## Ba2ZrSnO6 in P4/mmm
DFT-PBE results
remark: without LO-TO splitting
highest phonon wavenumber at q = 0 (without LO–TO splitting): 678 1/cm

## Zn2PbTe3 in P3m1
DFT (LDA) results
atomic volume: 31.4 Å³/atom

## KGaOSe in Pmm2
PW91 results
D(E) averaged from about 0.2 eV below to about 0.2 eV above E$_F$: 0.199 states/eV per atom
Fermi-surface average of v$_F$: 3.876 10⁵ m/s

## ZrSi$_5$N$_8$ in Pm, monoclinic
PET-MAD-S 1.6 (machine-learned potential) results
ΔE$_f$: -1.22 eV/atom